{"compound": "(010)-oriented NbMoAs2 surface", "space_group": "#11", "system": "slab thickness = 6.9 Å", "method": "GGA-PBE", "computed bandgap energy [eV]": 0.00}
{"compound": "SnGeO4", "space_group": "#30", "method": "LDA (VWN)", "computed bandgap energy [eV]": 1.28}
{"compound": "(010)-oriented CaCd2C3N6 surface", "space_group": "#12", "system": "slab thickness = 16.0 Å", "method": "PBE0@PBE", "computed bandgap energy [eV]": 4.42}
{"compound": "(110)-oriented Li4C2PN3 surface", "space_group": "#38", "system": "slab thickness = 6.0 Å", "method": "HSE06@PBE", "computed bandgap energy [eV]": 3.75}
{"compound": "(0001)-oriented hcp Fe surface", "space_group": "#194", "system": "slab thickness = 3.8 Å", "method": "LDA (VWN)", "remark": "doubtful", "computed bandgap energy [eV]": 0.00, "observed": "bulk Fe (phase not stated): band gap 0 eV (a metal, no gap)"}
{"compound": "RbNaLi2O2", "space_group": "Pmn21", "system": "(100) surface, 5.2 Å film", "method": "HSE06@PBE", "computed bandgap energy [eV]": 2.72}
{"compound": "(110)-oriented Pb7S6Se surface", "space_group": "#12", "system": "slab thickness = 8.3 Å", "method": "HSE06@PBE", "computed bandgap energy [eV]": 1.77}
{"compound": "zinc-blende CdTe", "space_group": "F-43m", "system": "(110) surface, 7.0 Å film", "method": "vdW-DF-C09", "computed bandgap energy [eV]": 1.61, "observed": "bulk CdTe (sphalerite, F-43m): band gap 1.5 eV (at Γ)"}